DFT results

Mo4NiGe3 (I4/mcm); DFT-r2SCAN; shear modulus 90 GPa; Young modulus 239 GPa
In17PaMo2TcO36 (P1); DFT-r2SCAN; shear modulus 62 GPa; Young modulus 165 GPa
CaGeN2 (I-42d); DFT-PBEsol; shear modulus 49 GPa; Young modulus 129 GPa
Sr3GeO4(O2) (Pbcn); DFT-r2SCAN; shear modulus 35 GPa; Young modulus 91 GPa
Ni7B3 (P63mc); DFT-r2SCAN; shear modulus 74 GPa; Young modulus 202 GPa
CsTa3O6 (R-3); r2SCAN+rVV10; shear modulus 43 GPa; Young modulus 112 GPa
CsTaF6 (R-3); DFT-r2SCAN; shear modulus 7 GPa; Young modulus 18 GPa
SrCaU2O8 (R-3m); DFT-r2SCAN; shear modulus 61 GPa; Young modulus 160 GPa
PdTa2O7 (C2/c); DFT-r2SCAN; shear modulus 87 GPa; Young modulus 219 GPa
Hf5FeSb2 (I4/mcm); DFT-r2SCAN; shear modulus 58 GPa; Young modulus 149 GPa
CoAl5 (I4/mcm); DFT-r2SCAN; shear modulus 57 GPa; Young modulus 145 GPa
KNa11BiNb3O16 (P1); DFT-r2SCAN; shear modulus 42 GPa; Young modulus 104 GPa